| Formula | Space group | Method | Result |
|---|---|---|---|
| Tl2Ag2ThTe4 | C2/m, no. 12 | r²SCAN+rVV10 | unsigned quadrupole coupling constant (QCC) of Th 848 MHz; highest-frequency Th NQR line 250 MHz |
| Y8RuCu2 | C2/m, no. 12 | r²SCAN | unsigned quadrupole coupling constant (QCC) of Cu 20.8 MHz; highest-frequency Cu NQR line 10.7 MHz |
| BaAg4Ga2 | Cmmm, no. 65 | r²SCAN | unsigned quadrupole coupling constant (QCC) of Ga 4.98 MHz; highest-frequency Ga NQR line 2.51 MHz |
| Ca2Au15Bi2 | R-3m, no. 166 | r²SCAN | unsigned quadrupole coupling constant (QCC) of Bi 152 MHz; highest-frequency Bi NQR line 25.3 MHz |
| Tilden's reagent (NOCl) | P21/c, no. 14 | r²SCAN+rVV10 | unsigned quadrupole coupling constant (QCC) of Cl 22.7 MHz; highest-frequency Cl NQR line 12.4 MHz; electric field gradient Vzz at O 3.61 ×10²¹ V/m²; O-site field-gradient asymmetry parameter 0.79; unsigned quadrupole coupling constant (QCC) of O 2.24 MHz; highest-frequency O NQR line 0.613 MHz |
| CsBiCuF6 | P1, no. 1 | r²SCAN+U | unsigned quadrupole coupling constant (QCC) of Bi 233 MHz; highest-frequency Bi NQR line 38.6 MHz; electric field gradient Vzz at Cu -21.1 ×10²¹ V/m²; Cu-site field-gradient asymmetry parameter 0.02; unsigned quadrupole coupling constant (QCC) of Cu 112 MHz; highest-frequency Cu NQR line 56.1 MHz |
| La2ZnCrO6 | P-1, no. 2 | r²SCAN+U | unsigned quadrupole coupling constant (QCC) of Zn 3.78 MHz; highest-frequency Zn NQR line 1.09 MHz; electric field gradient Vzz at Cr -8.52 ×10²¹ V/m²; Cr-site field-gradient asymmetry parameter 0.06; unsigned quadrupole coupling constant (QCC) of Cr 30.9 MHz; highest-frequency Cr NQR line 15.5 MHz |
| Zr2MoSi2 | P4/mbm, no. 127 | r²SCAN | unsigned quadrupole coupling constant (QCC) of Mo 2.38 MHz; highest-frequency Mo NQR line 0.715 MHz; electric field gradient Vzz at Si 2.04 ×10²¹ V/m²; Si-site field-gradient asymmetry parameter 0.31 |
| MoNiPt6 | C2/m, no. 12 | r²SCAN | unsigned quadrupole coupling constant (QCC) of Ni 25.1 MHz; highest-frequency Ni NQR line 13.0 MHz |
| SrRu2Zn2C | P4/mmm, no. 123 | r²SCAN | unsigned quadrupole coupling constant (QCC) of Ru 124 MHz; highest-frequency Ru NQR line 36.9 MHz; electric field gradient Vzz at Zn -5.57 ×10²¹ V/m²; Zn-site field-gradient asymmetry parameter 0.00; unsigned quadrupole coupling constant (QCC) of Zn 16.4 MHz; highest-frequency Zn NQR line 4.93 MHz |
| lithium copper vanadate (LiCuVO4) | Imma, no. 74 | r²SCAN+U | unsigned quadrupole coupling constant (QCC) of Cu 95.1 MHz; highest-frequency Cu NQR line 47.6 MHz; electric field gradient Vzz at V -1.34 ×10²¹ V/m²; V-site field-gradient asymmetry parameter 0.39; unsigned quadrupole coupling constant (QCC) of V 1.69 MHz; highest-frequency V NQR line 0.356 MHz |
| ScMgZn17 | R3m | r²SCAN | unsigned quadrupole coupling constant (QCC) of Mg 3.63 MHz; highest-frequency Mg NQR line 1.09 MHz |
| Rb3K2AuBi2 | R-3m, no. 166 | r²SCAN+rVV10 | unsigned quadrupole coupling constant (QCC) of Bi 340 MHz; highest-frequency Bi NQR line 56.6 MHz |
| LiLaNpO5 | C2/c, no. 15 | r²SCAN+U | unsigned quadrupole coupling constant (QCC) of La 167 MHz; highest-frequency La NQR line 35.6 MHz |
| UGeS | P4/nmm, no. 129 | r²SCAN | unsigned quadrupole coupling constant (QCC) of S 1.56 MHz; highest-frequency S NQR line 0.780 MHz |
| Cs2TcI4Br2 | C2/m, no. 12 | r²SCAN+rVV10 | unsigned quadrupole coupling constant (QCC) of Tc 11.6 MHz; highest-frequency Tc NQR line 1.93 MHz; electric field gradient Vzz at I 50.4 ×10²¹ V/m²; I-site field-gradient asymmetry parameter 0.10; unsigned quadrupole coupling constant (QCC) of I 838 MHz; highest-frequency I NQR line 251 MHz |